{"compound": "shorted metal-ferroelectric-metal structure of Pca2_1 Hf0.5Zr0.5O2(001) with Ti-terminated TiN(111) as top and bottom electrodes", "system": "8 cation planes thick, ordered alloy, rock-salt TiN strained to fit the film, abrupt single-domain model, polarization counted from cubic fluorite, with 1/2 H added for each outermost cation at its top interface, at the bottom electrode", "method": "PBEsol on r²SCAN+rVV10 geometries", "remark": "the same calculation in r2SCAN+rVV10 missed its lab check; includes any change in the interface's bonding", "n-type Schottky barrier for P away from the electrode relative to P toward it [eV]": 0.50}
{"compound": "W/o-Hf0.5Zr0.5O2/W stack in short circuit ((001)-oriented Pca2_1 film, (110)-oriented metal)", "system": "8 cation layers, chemically ordered alloy, -2% biaxial epitaxial strain, body-centered cubic W strained into lattice match with the film, sharp-interface monodomain model, P relative to Fm-3m fluorite", "method": "RPBE on r²SCAN+rVV10 geometries", "remark": "the same calculation in r2SCAN+rVV10 missed its lab check; includes any change in the interface's bonding", "n-type Schottky barrier for P away from the electrode relative to P toward it [eV]": -0.37}